According to DFT (PBEsol), Ga3AlN2As2 [Pm] has a density of states within about 0.4 eV of the Fermi energy of 0.145 states/eV per atom. At the DFT (PBEsol) level, Se_Si in wurtzite-stannite Cu2CdSiS4 (on 1 of 4 sublattice sites) shows a calculated largest Eg near the Fermi energy of 1.031 eV and a calculated E_LUMO − E_HOMO of 1.031 eV. Measurements on undoped Cu2CdSiS4 (wurtz-stannite, Pmn21) find a band gap of 2.45 eV (300 K, indirect). At the DFT (PBEsol) level, monoclinic Mn3FeB4 [No. 6] shows an a-axis length of 4.051 Å, a lattice parameter b of 2.958 Å and a cell length c of 5.347 Å. At the optPBE-vdW level, a monoclinic Ca3Sc2HfAs6(010) slab [No. 12] (t_film = 5.9 Å) shows a density of states within about 0.2 eV of the Fermi energy of 0.560 states/eV per atom. According to r2SCAN meta-GGA, the (001) surface of Au5Zn2Al2 [C2/m] (20.7 Å film) has a WF of 4.48 eV. At the DFT (PBEsol) level, monoclinic Y3ScAl4O12 [No. 6] shows an enthalpy of formation of -3.40 eV/atom. According to HSE06 hybrid DFT, La5Ag4 [C2/m] has a calculated band gap Eg of 0.00 eV. At the r2SCAN meta-GGA level, Ta3V3Rh2 [R32] shows a density of states within about 0.2 eV of the Fermi energy of 0.652 states/eV per atom. According to TM, Ti2MnTe6 [C2/m] has a net magnetic moment μ of 0.36 μ_B/atom. At the TM level, neutral Vac_As (site 2 of 4) in rhombohedral InGaPAs [No. 160] (supercell size: 48 atoms, reference: pure elements) (remark: doubtful: it includes the strain energy of another functional's geometry) shows an energy of formation of 2.06 eV. According to rMS-RPBEl, the (001) surface of LuVO3 [Pnma] (5.1 Å film) has a calculated band gap Eg of 0.47 eV. According to revTPSS, a tetragonal GaP(100) slab [No. 136] (t_film = 13.3 Å) (remark: doubtful: it includes the strain energy of another functional's geometry) has a specific surface energy of 0.48 J/m². When GaP (F-43m) is measured, the surface energy is 2.6 J/m² (single crystal, (100) face, indentation bend fracture). At the DFT-LDA level, the (11-20) surface of HgZnO2 [R-3m] (8.0 Å film) shows a CBM depth below vacuum of 4.85 eV. According to r²SCAN+D4, a hexagonal LiO(11-20) slab [No. 187] (t_film = 9.3 Å) has an IP of 4.07 eV. At the WC level, orthorhombic Ba2Sr2Se3Te [No. 47] (remark: doubtful: it includes the strain energy of another functional's geometry) shows an E_mix (ref. Ba4Se3Te and Sr4Se3Te, both Pmmm) of 31.74 meV/atom. At the DFT (PBEsol) level, rhombohedral Ni2CuSn4 [No. 166] shows a density of states within about 0.2 eV of the Fermi energy of 0.350 states/eV per atom, an arithmetic mean of the Voigt and Reuss shear moduli of 46.69 GPa, a Hill-averaged Young's modulus of 121.6 GPa, a C11 of 155.9 GPa, a C12 of 78.11 GPa and a C13 of 70.82 GPa. According to GAM, triclinic NaCaNi4In4 [No. 2] has an enthalpy of formation of 0.13 eV/atom. According to PET-MAD-S 1.6 (machine-learned potential), Cd_Mg in tetragonal SrMgTiPt2 [No. 119] (on 1 of 5 sublattice sites) has a substitutional energy of 0.56 eV. According to HSE06 hybrid DFT, cubic YAg5 [No. 216] has a density of states within about 0.4 eV of the Fermi energy of 0.440 states/eV per atom. At the PET-OMat-S (machine-learned potential) level, cubic MnRhNiAl [No. 216] shows an arithmetic mean of the Voigt and Reuss shear moduli of 60.07 GPa, a Hill-averaged Young's modulus of 161.6 GPa, a C11 of 203.6 GPa, a C12 of 158.9 GPa, a C44 of 113.4 GPa and a νH of 0.345. According to HSE06 hybrid DFT, rhombohedral BaSrNCl [No. 160] has a calculated Eg (direct) of 2.535 eV. At the r²SCAN+D4 level, a rhombohedral CdHgZn3Te5(11-20) slab [No. 160] (t_film = 4.4 Å) shows a specific surface energy of 0.28 J/m². At the HSE06 hybrid DFT level, a tetragonal WFe2Ni(100) slab [No. 119] (t_film = 3.6 Å) shows a calculated band gap Eg of 0.00 eV. According to GFN1-xTB (tight binding), Sn_Si (site 2 of 2) in trigonal Ge9Si2C [No. 156] (on 1 of 6 sublattice sites) has a density of states within about 0.4 eV of the Fermi energy of 0.163 states/eV per atom. At the AM05 level, cubic Zr4Co7Ge6 [No. 229] shows a density of states within about 0.4 eV of the Fermi energy of 0.559 states/eV per atom. At the DFT (PBEsol) level, a tetragonal Mg4AgGa5(110) slab [No. 123] (t_film = 6.3 Å) shows a specific surface energy of 0.79 J/m². According to DFT (PBEsol), the (001) surface of LaPdSn2 [Cmcm] (4.6 Å film) has a WF of 4.25 eV. At the mBEEF level, N_O (5-fold site) in monoclinic Rb3FeO3 [No. 12] (on 1 of 12 sublattice sites) shows a total spin moment per cell of 1.001 μ_B and a largest local magnetic moment (spin contribution) of 3.879 μ_B. According to PBEsol+DMFT, W substituting for Cr in VCr2AlB4 [Pmmm] (1 in 8) has a largest screened d-shell local moment in the paramagnetic phase of 0.272 μ_B and a largest instantaneous d-shell magnetic moment of 1.905 μ_B. According to HSE06 hybrid DFT, MgCd4HgTe6 [Cm] has a calculated largest Eg near the Fermi energy of 1.371 eV and a calculated E_LUMO − E_HOMO of 1.371 eV. At the r²SCAN+D3(BJ) level, N_Se (site 4 of 4) in trigonal Zr3S2Se4 [No. 156] (on 1 of 16 sublattice sites) shows a substitutional energy of 1.50 eV. At the HISS level, Ir14PtAl3 [Cmmm] (middle pair) (remark: doubtful: it includes the strain energy of another functional's geometry) shows an energy of the pair relative to the two isolated defects of -0.059 eV.